DFT results

| compound | space group | case | theory | result | measured |
|---|---|---|---|---|---|
| WMoSe4 | - | sheet | PBEsol | VBM depth below vacuum 5.0 eV | - |
| Sc3InN4 | Cmmm | - | GW (G0W0 from PBEsol) | theoretical Eg (direct) 1.773 eV | - |
| hexagonal La2O3 | P-3m1 | - | PBE | single-crystal elastic constant C33 129.6 GPa; single-crystal elastic constant C44 56.30 GPa; Poisson's ratio (Hill) 0.355; longitudinal sound velocity vl (polycrystalline) 5.007 km s⁻¹; polycrystalline transverse sound velocity 2.376 km s⁻¹; Debye temperature from elastic wave velocities 311.9 K | Debye temperature = 433 K |
| perovskite-type Mn4C | - | - | SevenNet-l3i5 (machine-learned potential) | volume per atom 11 Å³ per atom | - |